We ran HSE06 on an elementary silicon diffusion step along the O–Si⁴⁺–O linkage in model A of the Si(001)–SiO2 boundary (around site 31, Si–O–Si = 161° and 148°) and found that its formation energy relative to the atom in crystalline Si is 4.63 eV and its energy change in the hop is -0.871 eV.